First-principles data

Crystal  Method  Result
Si_Ru in Ru(10-10) (site depth 3.0 Å)  rev-vdW-DF2  Si height above the topmost atoms of the clean surface -3.05 angstrom; off-site displacement of Si 0.05 angstrom; nearest Si–Ru separation 2.64 angstrom; Si Bader charge 0.45 e; maximum host-atom displacement 0.04 angstrom
Si_Ir in Ir(111) (site depth 4.4 Å)  rev-vdW-DF2  Si height above the topmost atoms of the clean surface -4.42 angstrom; off-site displacement of Si 0.02 angstrom; nearest Si–Ir separation 2.71 angstrom; Si Bader charge 0.92 e; maximum host-atom displacement 0.02 angstrom